Computed values

Ir2MnTe6, thin film exposing the (010) face, thickness ≈ 8 Å, indices referred to the ordered cell, Rh substituted for the outermost Ir; BEEF-vdW; net magnetic moment μ: 0.27 μB per atom
Pd2Ni (Immm); SOGGA; net magnetic moment μ: 0.49 μB per atom
Nb2FeGa3 (P63/mmc); DFT (LDA); net magnetic moment μ: 0.06 μB per atom
SrCuCl4 (I4/mcm); DFT (r2SCAN); net magnetic moment μ: 0.17 μB per atom